{"formula": "gaseous P(SMe)3", "case": "name: tris(methanethiolato)phosphine", "xc": "ωB97M-V//ωB97X-D3(BJ)", "energy of the relaxed cation relative to the cation at the neutral geometry [eV]": -0.54}
{"formula": "reaction Rh(MeCp)(chd)* + O* → Rh(cyclo[C(CH2)CHCHCHCH])(chd)* + OH* on Rh(111) precovered with 7.6 O per nm²", "case": "1.57 nm² cell, chd: 1,3-cyclohexadiene", "xc": "rev-vdW-DF2", "remark": "the layer has a lower arrangement that the search missed; the layer rearranges into a higher form than its reference, and a lower one may exist; the search may have missed a lower arrangement of the layer", "C-H separation at the saddle point for the dissociating bond [Å]": 1.55, "r(H···O) of the newly forming bond in the transition structure [Å]": 1.11, "imaginary frequency of the transition state (magnitude, rigid slab) [cm⁻¹]": 664, "net atomic Bader charges summed over the adsorbate in the transition state [e]": 0.06, "zero-point energy contribution to the forward activation barrier [eV]": -0.14}
{"formula": "amorphous SiO2 with 4.1×10¹⁴ F atoms/cm²", "case": "etch step (*O)2SiF2 + F(g) → (*O)SiF3 + *O• (F• breaking the Si-O back bond, from the Si side), at a site where one Si atom starts bonded to F at 1.56, F at 1.58, O at 1.60, O at 1.61 Å, 1.45 nm² cell", "xc": "rev-vdW-DF2//r²SCAN+rVV10", "remark": "not checked against measurements; one patch of a glass that a learned potential made; one site of one small amorphous model; the surface is metastable, as it has a lower form", "ΔE_ads before reaction (negative if bound) [eV]": -0.56, "reaction energy relative to the separated reactants [eV]": -0.66, "reaction energy ΔE = E(product) − E(separated reactants), most favorable site found [eV]": -1.06}
{"formula": "indium zinc oxide (amorphous, 1 In per 3 Zn)", "case": "O atom (bonded to 1 In and 3 Zn; 3.23 Å from the defect) at an O vacancy (charge 0; the missing O was bonded to 2 In and 1 Zn; nearest metals In at 2.0 Å, In at 2.1 Å, Zn at 2.6 Å, Zn at 2.8 Å and Zn at 3.4 Å)", "xc": "HSE06 on r²SCAN geometries", "remark": "such values missed their lab check; a learned potential made the glass; it may ionize in a larger cell", "¹⁷O C_Q [MHz]": 1.98}
{"formula": "an Al vacancy near the interface of pseudomorphic Al0.25Ga0.75N on GaN(0001)", "case": "1.0 Å into the Al0.25Ga0.75N from interface 2, the N face, (000-1), of GaN against Al0.25Ga0.75N, at a site bonded to 4 N", "xc": "r²SCAN", "remark": "one site in one model; the defect moves or rebonds away from this site; the same calculation in HSE06 missed its lab check", "disproportionation energy U_eff for 2 D^q → D^(q+1) + D^(q−1), q = +3 [eV]": 0.85}
{"formula": "c-boron nitride", "case": "B_N, charge -1, spin 1/2, about C3v symmetry, nucleus: N with 4 B at 1.56 Å, 5.18 Å from the atom with the most spin, mean of 3 alike", "xc": "r²SCAN on HSE06 geometries", "remark": "in a test radical the isotropic part was over 25% off the all-electron value", "isotropic ¹⁴N hfcc [MHz]": 1.33, "nitrogen-14 anisotropic hyperfine parameter (A∥ − a)/2 [MHz]": 0.32}
{"formula": "hydroxylated bixbyite Y2O3(111) surface with a bridging OH density of 3.1 nm⁻²", "case": "reaction O-H* + WF6 → O-WF5* + HF (first ligand exchange), 1.94 nm² cell", "xc": "HSE06-D3(BJ)//r²SCAN+rVV10", "remark": "not checked against measurements; other bonds change too", "overall reaction energy, from separated reactants to separated products [eV]": -2.46, "product-complex energy relative to the separated reactants (products adsorbed, not yet desorbed) [eV]": -3.41, "product desorption energy [eV]": 0.95}
{"formula": "monoclinic hafnium oxide", "case": "La_Hf-La_Hf associate, charge -1, spin 1/2, about C1 symmetry, nucleus: Hf with 7 O at 2.05 to 2.24 Å, 2.15 Å from the atom with the most spin", "xc": "r²SCAN on HSE06 geometries", "remark": "this charge is never the stable one", "spin density integrated over the atom's Voronoi cell [electrons]": -0.013}
{"formula": "diffusion of the interstitial F in bulk tetragonal WSi2", "xc": "RPBE", "remark": "the same calculation in r2SCAN missed its lab check", "activation energy for migration [eV]": 0.27}
{"formula": "reaction NiCp(NO)* → Ni(NO)* + (Cp)* on Ni/Si-terminated NiSi(111) precovered with 5.2 Cl per nm²", "case": "1.16 nm² cell", "xc": "r²SCAN+rVV10//rev-vdW-DF2", "remark": "the same calculation in rev-vdW-DF2 missed its lab check on clean surfaces' barriers; the layer rearranges into a higher form than its reference, and a lower one may exist; the saddle has no imaginary mode on a rigid slab; the surface itself rearranges; the search may have missed a lower arrangement of the layer; a lower path may have been missed; DFT didn't follow the whole path", "activation barrier relative to the adsorbed reactant [eV]": 2.16}
{"formula": "amorphous In-Ga-Zn-O (In:Ga:Zn = 1:1:4)", "case": "O atom (bonded to 1 In, 1 Ga and 1 Zn; 2.99 Å from the defect) at an O vacancy holding one H (charge +1; as H on metal; the missing O was bonded to 1 In and 2 Zn; nearest metals Zn at 1.7 Å, Zn at 1.7 Å, Zn at 2.8 Å, In at 3.0 Å and In at 3.3 Å)", "xc": "r²SCAN", "remark": "not checked against measurements; a learned potential made the glass; includes a lasting rearrangement of the glass; without the cell's charged background, about 0.2 eV higher per unit of positive charge; with the core hole its sign may differ", "O 1s XPS binding energy shift (initial-state approximation) referenced to the mean of all O sites in the defect-free film [eV]": -0.63, "initial-state oxygen 1s core-electron binding energy minus that of the same atom without the defect [eV]": -0.41}
{"formula": "the reaction TiCpCl3(g) + 7/2 SiH4(g) → TiSi2(s) + 3/2 SiCl2(g) + 5/2 C2H2(g) + 7 H2(g)", "xc": "ωB97M-V with measured sublimation enthalpies and rev-vdW-DF2's formation energy of the solid", "remark": "this method missed its lab check", "ΔHr at 298 K [eV]": 6.49}
{"formula": "hexagonal lanthanum oxide", "case": "F_O-Ge_La associate, charge 0, on the O site with 4 La at 2.37 to 2.45 Å, atom: Ge with 3 O at 1.91 to 2.06 Å, part of the defect", "xc": "PBEsol ΔSCF on r²SCAN geometries", "remark": "such values missed their lab check", "Ge 2p XPS chemical shift vs. Ge on the La site (q = +1) [eV]": -1.13}
{"formula": "amorphous In-Ga-Zn-O (In:Ga:Zn = 3:2:1)", "case": "O atom (bonded to 1 In, 2 Ga and 1 Zn at 1.86 to 2.22 Å), defect-free, quenched sample 4", "xc": "HSE06 on r²SCAN geometries", "remark": "such values missed their lab check; a learned potential made the glass", "¹⁷O C_Q [MHz]": 2.64}
{"formula": "adsorbate-free β-Si3N4(0001)", "case": "surface N atom (bonded to 2 Si, and to C of the adsorbate; 0.4 Å below the adsorbate-free surface's top heavy atom) beside intact adsorbed CO2, coverage 0.67 per nm²", "xc": "PBEsol ΔSCF on r²SCAN+rVV10 geometries", "remark": "its lab check passed, but had no case like this; the surface is metastable, as it has a lower form", "N 1s core ionization energy (relative to the vacuum level of the surface with no adsorbate, calibrated using one experimental peak) [eV]": 404.73, "N 1s core-level shift with respect to the substrate line [eV]": 1.92}
{"formula": "homogeneous gas-phase protolytic reaction between Al(C2H5)Cl2 and HCl producing AlCl3 and C2H6", "xc": "ωB97X-D3(BJ)", "d(Al-C) for the reacting bond of reactant 1 [Å]": 1.93, "Mayer bond order (MBO) of the reactive Al–C bond in the first reactant": 1.09, "Al Hirshfeld charge (first reactant) [e]": 0.55, "length of the reacting H–Cl bond in the second reactant [Å]": 1.28, "BO_Mayer(H–Cl) of the reacting bond in reactant 2": 0.99}